{"compound": "β-gallium sesquioxide", "space_group": "C2/m, monoclinic", "system": "beryllium-on-gallium substitution, charge +1, spin 1, on the Ga site with 4 O at a mean 1.84 Å, about C1 symmetry, nucleus: O with 1 Be at 1.79 Å and 2 Ga at 2.15 to 2.18 Å, with the most spin", "method": "DD-PBE0 on HSE06 geometries", "remark": "a lower, rearranged state exists", "isotropic ¹⁷O hyperfine coupling a [MHz]": -28.7, "axial ¹⁷O hyperfine coupling b (A∥ = a + 2b) [MHz]": -66.4, "quadrupole coupling eQVzz/h of ¹⁷O [MHz]": -14.3, "net spin on the atom (in its Voronoi cell) [electrons]": 0.934}
{"compound": "a-InGaZnO (In:Ga:Zn = 1:2:1)", "system": "O atom (bonded to 3 Ga; 3.30 Å from the defect) at an O vacancy holding one H (charge -1; as H on metal; the missing O was bonded to 1 In and 2 Zn; nearest metals Zn at 1.7 Å, Zn at 1.9 Å, In at 2.3 Å, Ga at 3.3 Å and Ga at 3.7 Å)", "method": "HSE06 on r2SCAN geometries", "remark": "such values missed their lab check; a learned potential made the glass; metals trap two of the electrons, and in HSE06 such forms are almost never as stable as charge +1", "quadrupole coupling C_Q of ¹⁷O [MHz]": 4.64}
{"compound": "TaSi2", "space_group": "P6222", "system": "P trapped at a vacancy of Si, P next to 5 Ta and 7 Si, including the vacancy's formation, P taken from P2 gas, removed Si referred to the pure element", "method": "DFT-r2SCAN", "remark": "not checked against measurements", "solution energy (without zero-point energy) [eV]": -0.91, "solution energy (with zero-point energy) [eV]": -0.88}
{"compound": "bare TiN(100)", "system": "one impact of a neutral 15 eV Ar atom, incident along the normal, aimed at a point 0.1 Å from the highest atom, which is N, on a line that passes 0.10 Å from N at the top and 0.10 Å from Ti 2.2 Å below the top, slab at 0 K, depths below the host's highest atom, negative above it", "method": "r2SCAN molecular dynamics", "remark": "one trajectory, not a mean", "depth of the projectile (at 67.3 fs) [Å]": -1.68, "depth of the projectile (at 81.2 fs) [Å]": -2.31, "depth of the projectile (at 93.8 fs) [Å]": -2.89, "depth of the projectile (at 107.2 fs) [Å]": -3.52, "depth of the projectile (at 120.3 fs) [Å]": -4.14}
{"compound": "m-hafnium(IV) oxide", "system": "copper-aluminum pair (Cu_i–Al_Hf), charge +1, spin 1/2, about C1 symmetry, nucleus: Hf with 7 O at 2.07 to 2.22 Å and 1 Cu at 2.69 Å, 2.69 Å from the atom with the most spin", "method": "DFT-HSE06", "net spin on the atom (in its Voronoi cell) [electrons]": -0.005, "net d spin on the atom (in its PAW sphere) [electrons]": -0.004}
{"compound": "freestanding (-111)-oriented monoclinic Hf0.5Zr0.5O2 (P21/c) thin film with a thickness of 6 cation layers", "system": "Hf and Zr in alternate planes, 2×1 cell, bare, doped with 1 Si for Hf per 88 Å² cell, dopants in the middle layers", "method": "r2SCAN+rVV10", "remark": "not checked against measurements", "mean effective coordination number of Si": 4.0, "mean bond length of Si [Å]": 1.674, "mean Bader charge of Si [e]": 3.19, "mean change in the bond vectors far from the dopants [Å]": 0.05}
{"compound": "α-cristobalite SiO2(101) surface with 4.9 single silanol groups per nm²", "system": "gain peak (mostly the antisymmetric deformation of CH3 bonded to C) in the infrared difference spectrum (after less before, reacting groups only, field normal to the surface, 20 cm-1 line width) of the step O-H* + Hf(OEt)4 → O-Hf(OEt)3* + EtOH, 1.6 nm² cell", "method": "r2SCAN+rVV10", "remark": "such values missed their lab check in r2SCAN+rVV10; the product may have lower forms", "harmonic wavenumber [cm-1]": 1474}
{"compound": "rupture of the Si–N linkage of Si(CH3)(NH2)2-NHSiH3 (a molecular model of SiCN) on attack by HF together with H3PO4 in water", "system": "3 further explicit waters, etchant at 1 mol/L, its parts already together, associative path", "method": "PBE0-D3(BJ)/SMD//B3LYP-D4", "remark": "this method missed its lab check; the change with temperature is unreliable; probably overstates the barrier, as another protonated group would leave first; another of the molecules may react from a side branch more easily; ωB97M-V's Si-N barriers are far below those from measured etch rates", "log10 of the Eyring rate per bond in s⁻¹ (80 °C, 1 mol/L of preassociated etchant)": 6.4, "log10 of the Eyring rate per bond in s⁻¹ (160 °C, 1 mol/L of preassociated etchant)": 7.6}
{"compound": "hexagonal gallium mononitride", "system": "hydrogen-manganese pair (H_i–Mn_Ga), in its lowest form at each charge", "method": "DFT-HSE06", "remark": "the pair may not be bound; not checked against measurements", "lowest principal value of the elastic dipole (positive if it expands the crystal) (charge +2, Fermi level at the valence band top) [eV]": 8.5, "middle principal value of the elastic dipole (positive if it expands the crystal) (charge +2, Fermi level at the valence band top) [eV]": 8.5, "highest principal value of the elastic dipole (positive if it expands the crystal) (charge +2, Fermi level at the valence band top) [eV]": 11.3}
{"compound": "zircon (ZrSiO4)", "system": "nitrogen-on-oxygen substitution, net spin 1 μB at charge +4 and 2 μB at charge +3", "method": "DFT-HSE06", "remark": "it has rearranged away from the named sites; the same atoms are lower as another defect; one charge is never the lowest (negative U); such values missed their lab check", "relaxation energy (charge +3, from the geometry of charge +4) [eV]": 0.43}
{"compound": "amorphous In-Ga mixed oxide with a molar In-to-Ga ratio of 1:1", "system": "O atom (bonded to 3 Ga at 1.87 to 2.01 Å), defect-free, quenched sample 7", "method": "DFT-r2SCAN", "remark": "such values missed their lab check; a learned potential made the glass", "quadrupole coupling C_Q of ¹⁷O [MHz]": 5.05, "field-gradient asymmetry η": 0.30}
{"compound": "gaseous SnMeI3", "system": "name: triiodo(methyl)tin", "method": "G0W0@ωB97X-D3(BJ)//ωB97X-D3(BJ)", "remark": "not checked against measurements", "binding energy of occupied level 2 (counted from the highest, with levels of like energy grouped) [eV]": 10.0, "binding energy of occupied level 3 (counted from the highest, with levels of like energy grouped) [eV]": 10.2, "binding energy of occupied level 4 (counted from the highest, with levels of like energy grouped) [eV]": 11.7, "binding energy of occupied level 5 (counted from the highest, with levels of like energy grouped) [eV]": 11.9, "binding energy of occupied level 6 (counted from the highest, with levels of like energy grouped) [eV]": 15.0, "binding energy of occupied level 7 (counted from the highest, with levels of like energy grouped) [eV]": 15.8}
{"compound": "zinc-blende SiGe", "space_group": "F-43m", "system": "P on Si's site next to a vacancy of Ge, an ordered alloy, net spin 0 μB at charge -1 and 1 μB at charge -2", "method": "r2SCAN + one-dimensional multiphonon theory with HSE06 coupling", "remark": "the same atoms are lower as another defect; one charge would lose its carrier to a band; such values missed their lab check badly, and real capture can be far faster", "direct multiphonon capture cross-section at 300 K (electron capture at charge -1) [cm²]": 2.3e-18}
{"compound": "Mo(110), with half a layer of O in threefold hollows (2×1)", "system": "one impact of a neutral 25 eV Kr atom, incident along the normal, on a line that passes 0.97 Å from Mo 0.1 Å below the top and 1.70 Å from Mo at the top, slab at 0 K, depths below the host's highest atom, negative above it", "method": "r2SCAN molecular dynamics", "remark": "one trajectory, not a mean", "kinetic energy of the projectile (at 1.3 fs) [eV]": 25.05, "kinetic energy of the projectile (at 9.8 fs) [eV]": 25.03, "kinetic energy of the projectile (at 18.4 fs) [eV]": 24.79, "kinetic energy of the projectile (at 27.1 fs) [eV]": 23.54, "kinetic energy of the projectile (at 36.3 fs) [eV]": 16.57, "kinetic energy of the projectile (at 40.7 fs) [eV]": 10.11}
{"compound": "4H-carborundum", "system": "vacancy-sulfur pair (V_Si–S_C), 4H polytype, charge 0, spin 1, on the hexagonal site of C and the hexagonal site of Si, about Cs symmetry, nucleus: Si with 4 C at 1.83 to 1.91 Å, 1.83 Å from the atom with the most spin, mean of 2 alike, the higher in isotropic coupling's size of 2 such", "method": "DFT-HSE06", "remark": "the isotropic part lacks core polarization", "isotropic ²⁹Si hyperfine coupling a [MHz]": 13.6, "axial ²⁹Si hyperfine coupling b (A∥ = a + 2b) [MHz]": -0.50}
{"compound": "gas-phase dissociation MnCp(CO)(OH2) → MnCp(CO) + H2O", "method": "r2SCAN-D4//ωB97X-D3(BJ)", "remark": "not checked against measurements; a ground state's spin is unsure", "bond dissociation energy at 0 K [eV]": 0.21}
{"compound": "amorphous In-Zn oxide (In:Zn = 1:1)", "system": "O atom (bonded to 3 In and 1 Zn; 2.95 Å from the defect) at an O vacancy with one H 2.0 Å away (charge -1; as H on metal; the missing O was bonded to 3 In and 1 Zn; the metals nearest to the vacant site are Zn at 1.5 Å, In at 2.0 Å, In at 2.3 Å, In at 2.8 Å and In at 3.0 Å)", "method": "DFT-r2SCAN", "remark": "such values missed their lab check; a learned potential made the glass; it may ionize in a larger cell; metals trap two of the electrons, and in HSE06 such forms are almost never as stable as charge +1", "quadrupole coupling C_Q of ¹⁷O [MHz]": -1.03, "field-gradient asymmetry η": 0.17}
{"compound": "Pbcn Hf0.5Zr0.5O2 (100) slab in vacuum (6 cation layers)", "system": "indexed on a 4.9 × 5.7 × 5.2 Å cell, Hf and Zr in alternate planes, with 1 × (O replaced by NH) on each face per 30 Å² cell", "method": "HSE06 on r2SCAN+rVV10 geometries", "remark": "not checked against measurements; the bare film is only metastable; it may have no barrier to the lower form; sensitive to the arrangement of H; only metastable", "change in ionisation energy from the bare film (from the bulk band edge, mean of both faces) [eV]": -1.13}
{"compound": "process H2O + Si(OH)3(Si(GeH3)(SiH3)2) → Si(OH)4 + SiH(GeH3)(SiH3)2 in the aqueous phase", "system": "undissociated molecules at 1 mol/L in pure water, no explicit solvent", "method": "ωB97M-V/C-PCM//B3LYP-D4", "remark": "checked against only a few measurements", "Gibbs energy of reaction at 25 °C [kJ/mol]": -119.5}
{"compound": "monoclinic ZrO2", "space_group": "P21/c", "system": "N on O's site next to Y on Zr's site, in its lowest form at each charge", "method": "DFT-HSE06", "remark": "the supercell may bias an open shell's anisotropy; not checked against measurements", "change in formation energy at a hydrostatic volume change of -1.5% (charge +1, Fermi level at the valence band top) [meV]": 172, "change in formation energy at a hydrostatic volume change of +1.5% (charge +1, Fermi level at the valence band top) [meV]": -171, "change in formation energy at -2% biaxial strain in the (001) plane (charge +1, Fermi level at the valence band top) [meV]": 259, "change in formation energy at +2% biaxial strain in the (001) plane (charge +1, Fermi level at the valence band top) [meV]": -358, "change in formation energy at -1% strain under uniaxial stress along [100] (charge +1, Fermi level at the valence band top) [meV]": 72, "change in formation energy at +1% strain under uniaxial stress along [100] (charge +1, Fermi level at the valence band top) [meV]": -76}
{"compound": "unpassivated (110) face of rutile-structured SnO2", "system": "ordered monolayer of the thiol C12H23F3S (R-SH → RS* + H*, R = 12,12,12-trifluorododecyl, H* on a surface anion), 4.66 molecules per nm², 2 per cell", "method": "r2SCAN+rVV10 on rev-vdW-DF2 geometries", "remark": "this kind of calculation missed its lab check; sensitive to the slab's thickness; such changes were mostly too negative; may be far off, as the layer closes the slab's gap", "change in work function on coating (the step in the vacuum level, with no band bending) [eV]": -0.34}
{"compound": "substitutional P_Si at the coincidence-site interface of C54-structure TiSi2(001) with a graphene bilayer", "system": "one solute atom per 0.59 nm², matched at 1:4 surface cells, rotated by 0.1°, graphene strained by -2.8% and -3.4%, with a the shortest axis and c the longest", "method": "rev-vdW-DF2", "remark": "the same calculation in r2SCAN missed its lab check; an idealized interface, with no sites tried inside the graphene; the fracture surfaces are metastable", "Rice-Wang change in the work of separation per solute atom (negative if embrittling) (solute on the TiSi2 fracture surface) [eV]": 0.11}
{"compound": "Zn-O bond-breaking step in the etching of In, Ga, Zn or Sn oxide (e.g. IGZO or ITO, modeled by the Zn(OH)(H2O)2-OIn(OH)2(H2O) cluster) by aqueous HF2⁻", "system": "3 further explicit waters, etchant at 1 mol/L, a path on which the metal first binds the new group", "method": "ωB97M-V/SMD//B3LYP-D4", "remark": "this method missed its lab check; the metal has fewer neighbors than in many solids, so may react far more easily than its film; the metal may hold too few waters; ωB97M-V's barriers on metals are below measured ones; forms with a further bridge, which can be much lower, were left out", "Gibbs energy barrier at 25 °C (largest rise from the reactants or any minimum reached first, even off the path) [kJ/mol]": 30.3, "log10 of the Eyring rate per bond in s⁻¹ (25 °C, 1 mol/L of etchant)": 7.5}
{"compound": "the aqueous equilibrium [Mn(C3H4N2)(H2O)5]²⁺ + C3H4N2 ⇌ [Mn(C3H4N2)2(H2O)4]²⁺ + H2O", "system": "ligand, in any protonation state: pyrazole", "method": "r2SCAN-D4/SMD//B3LYP-D4 with 12 explicit outer waters", "remark": "the same calculation in ωB97M-V/SMD missed its lab check; the method's mean absolute error on like measurements is 2.9 log units", "log10 of the binding constant at 25 °C": -0.6}
{"compound": "a-SiO2/ML-MoS2", "system": "Si atom (bonded to 3 O at 1.61 to 1.66 Å and 1 Si at 2.35 Å; 1.3 Å from the defect's centre; 2.0 Å into the amorphous SiO2 from the interface) at an O vacancy (charge 0; 1.8 Å into the amorphous SiO2 from the interface) in a stack", "method": "r2SCAN ΔSCF on HSE06+D3(BJ) geometries", "remark": "atoms' shifts narrowly missed their lab check; one small model of the interface; the frozen core made Si's shifts 12% too large in test molecules", "core-level Si 2p binding-energy shift (relative to the same atom without the defect) [eV]": -0.86}
{"compound": "cubic AlAs (aluminium arsenide)", "space_group": "F-43m, cubic", "system": "in compression along [110], other stresses relaxed", "method": "DFT-r2SCAN", "remark": "past the first instability in r2SCAN", "true compressive stress (at 14% compressive strain) [GPa]": 23.0, "true compressive stress (at 16% compressive strain) [GPa]": 27.0, "true compressive stress (at 18% compressive strain) [GPa]": 28.9, "true compressive stress (at 19% compressive strain) [GPa]": 28.4, "true compressive stress (at 20% compressive strain) [GPa]": 27.3}
{"compound": "luzonite Ga3AlAs4", "space_group": "P-43m", "system": "interstitial B, an ordered alloy", "method": "DFT-r2SCAN", "Bader charge of the B atom (defect charge +1) [e]": -0.10, "Bader charge of the B atom (defect charge 0) [e]": -0.28, "Bader charge of the B atom (defect charge -1) [e]": -0.35}
{"compound": "HfCp2Cl2 adsorbed on Hf/N-terminated HfN(100)", "method": "rev-vdW-DF2", "shortest bond from adsorbate Cl to surface Hf [Å]": 2.64, "longest Hf-C bond length within the adsorbate [Å]": 2.53, "longest C-C bond length within the adsorbate [Å]": 1.43, "Hf-Cl bond length within the adsorbate [Å]": 2.58}
{"compound": "elementary step Ru(CH2CHCH2)2* + * → Ru(CH2CHCH2)(CH2CCH2)* + H* on Ru(0001)", "method": "RPBE//rev-vdW-DF2", "activation barrier from the adsorbed reactant [eV]": 0.35}
{"compound": "amorphous In-Ga oxide (In:Ga = 1:5)", "system": "O atom (bonded to 2 In and 1 Ga; 3.27 Å from the defect) at an O vacancy (charge +2; the missing O was bonded to 3 Ga; nearest metals Ga at 2.2 Å, Ga at 2.3 Å, Ga at 2.3 Å, Ga at 3.4 Å and In at 3.4 Å)", "method": "HSE06 on r2SCAN geometries", "remark": "such values missed their lab check; a learned potential made the glass; the sign means little, as η is near 1", "quadrupole coupling C_Q of ¹⁷O [MHz]": 5.57}
{"compound": "H-containing As vacancy near the interface of Al2O3 on an Ga-terminated GaAs(001) surface", "system": "1.7 Å into the GaAs from interface 1, the upper cation-terminated (001) face of GaAs against Al2O3", "method": "DFT-r2SCAN", "remark": "one site in one model; includes a wider rearrangement of the stack; the passivant doesn't stay bonded at the defect; its depth differs with its charge; not checked against measurements", "binding energy (positive if bound) relative to interstitial H 8.1 Å into the GaAs (Fermi level at the VBM of GaAs) [eV]": 1.30, "binding energy (positive if bound) relative to interstitial H 8.1 Å into the GaAs (Fermi level at mid-gap of GaAs) [eV]": 1.96, "binding energy (positive if bound) relative to interstitial H 8.1 Å into the GaAs (Fermi level at the CBM of GaAs) [eV]": 1.91}
{"compound": "clean GaAs(110) surface", "system": "reaction NH3(g) → NH2* + H* (dissociative adsorption; NH2 goes to the Ga atom and H to the As atom) at two bonded surface atoms (bare Ga and bare As), 1.35 nm² cell", "method": "r2SCAN+rVV10", "remark": "not checked against measurements", "adsorption energy before reaction (negative if bound) [eV]": -1.34, "reaction energy (from the separated reactants to the product) [eV]": -0.21}